ωB97M-V/SMD//B3LYP-D4 run on Ta–O bond cleavage in TaO(OH)2-OTaO(OH)2 (a cluster model of Ta2O5) by H2O2 in aqueous solution with the reagent's O–O bond left intact, extra explicit waters: 3, etchant: 1 M, path: new group binds to the metal first (remark: this method missed its lab check; includes the metal's uptake of water; the metal may hold too few waters; forms with a further bridge, which can be much lower, were left out) finished: ΔG(INT1) at 25 °C relative to separated reactants (scissile bond intact, incoming non-water ligand coordinated to the metal) = -88.6 kJ/mol, free energy of intermediate 2, with the bond unbroken and a new non-aqua ligand on the metal centre, relative to the isolated reactants at 25 °C = -90.4 kJ/mol, Gibbs free energy of TS3 (2 H transfers) relative to the separated reactants at 25 °C = -50.5 kJ/mol
DLPNO-CCSD(T)/CBS//B3LYP-D4 plus ωB97M-V/SMD solvation run on the aqueous cleavage of the Si-N bond of SiF3-N(SiH3)2 (a cluster model of silicon nitride) by F⁻, 2 further explicit waters, etchant at 1 mol/L, associative path (remark: this method missed its lab check) finished: ΔG for forming the first intermediate, an adduct, from the separate reactants at 25 °C = -45.6 kJ/mol, Gibbs free energy change ΔG on going from the separated reactants to the second TS (Si–O bond formation) at 25 °C = -17.2 kJ/mol, ΔG(separated reactants → adduct Int2) at 25 °C = -19.1 kJ/mol, Gibbs free energy of TS3 (2 H transfers) relative to the separated reactants at 25 °C = 26.6 kJ/mol, ΔG(separated reactants → adduct IM3) at 25 °C = -39.4 kJ/mol, fourth transition-state free energy with respect to infinitely separated reactants (silicon–nitrogen bond cleavage, 25 °C) = -38.2 kJ/mol
r2SCAN-D4/SMD//B3LYP-D4 run on Si-C bond cleavage of the SiF3-CH2Cl cluster by F⁻ in aqueous solution (pristine or plasma-exposed low-k film model), 3 additional explicit water molecules, 1 M etchant, associative mechanism (remark: this method missed its lab check) finished: ΔG for forming the first intermediate, an adduct, from the separate reactants at 25 °C = -27.3 kJ/mol, Gibbs free energy change ΔG on going from the separated reactants to the second TS (Si–O bond formation) at 25 °C = -10.2 kJ/mol, ΔG(separated reactants → adduct Int2) at 25 °C = -17.9 kJ/mol, G_rel(TS3) referenced to separated reactants, Si-C bond cleavage plus H transfer, 25 °C = 72.5 kJ/mol, G(product complex) − G(separated reactants) at 25 °C = -133.8 kJ/mol
r2SCAN-D4/SMD//B3LYP-D4 run on aqueous cleavage of the Si-C bond of SiF3-CH2NH2 (a cluster model of a low-k film, as made or after a plasma) by HF2⁻, 3 additional explicit water molecules, 1 M etchant, associative mechanism (remark: this method missed its lab check) finished: ΔG for forming the first intermediate, an adduct, from the separate reactants at 25 °C = -71.8 kJ/mol, Gibbs free energy change ΔG on going from the separated reactants to the second TS (Si–F bond formation) at 25 °C = -46.6 kJ/mol, ΔG(separated reactants → adduct Int2) at 25 °C = -83.3 kJ/mol, Gibbs energy of the third transition state relative to the separated reactants (Si-C breaks and 3 H transfers, 25 °C) = 25.3 kJ/mol, G(product complex) − G(separated reactants) at 25 °C = -184.3 kJ/mol
PBE0-D3(BJ)/SMD//B3LYP-D4 run on breaking of the Si-N bond by OH⁻(aq) in SiN_x modeled as the cluster SiF3-N(SiH3)2, 4 additional explicit water molecules, 1 M etchant, associative mechanism (remark: this method missed its lab check; a structure keeps a stray imaginary mode) finished: ΔG for forming the first intermediate, an adduct, from the separate reactants at 25 °C = -2.5 kJ/mol
LC-ωPBE-D3(BJ)/SMD//B3LYP-D4 run on reaction of HF with GeF3–OSiH3 (model compound for oxidized SiGe) that cleaves the Ge–O linkage in aqueous solution, 3 additional explicit water molecules, 1 M etchant, associative mechanism (remark: this method missed its lab check) finished: ΔG for forming the first intermediate, an adduct, from the separate reactants at 25 °C = -21.8 kJ/mol, Gibbs energy change from the separated reactants to transition state 2 (formation of the Ge–O bond accompanied by hydrogen transfer) at 25 °C = -13.6 kJ/mol
PBE0-D3(BJ)/SMD//B3LYP-D4 run on H3O⁺-assisted hydrolytic cleavage of the Ge–O linkage of GeF3-OSiH3 (a molecular model of SiGe oxide) in water, 3 additional explicit water molecules, 1 M etchant, associative mechanism (remark: this method missed its lab check) finished: ΔG for forming the first intermediate, an adduct, from the separate reactants at 25 °C = 21.2 kJ/mol, Gibbs free energy change ΔG on going from the separated reactants to the second TS (Ge–O bond formation) at 25 °C = 25.5 kJ/mol, ΔG(separated reactants → adduct Int2) at 25 °C = 4.5 kJ/mol, TS3 free energy referenced to the free reactants (H transfer, 25 °C) = 21.7 kJ/mol, ΔG(separated reactants → adduct IM3) at 25 °C = 6.5 kJ/mol, Gibbs free energy of the fourth intermediate (adduct) relative to the separated reactants at 25 °C = 12.3 kJ/mol
PBE0-D3(BJ)/SMD//B3LYP-D4 run on Si–O bond cleavage in Si(OSiH3)2(OH)-OSiH3 (a cluster model of SiO2) by NH2O⁻ in aqueous solution, 3 additional explicit water molecules, 1 M etchant, associative mechanism (remark: this method missed its lab check) finished: ΔG for forming the first intermediate, an adduct, from the separate reactants at 25 °C = -1.8 kJ/mol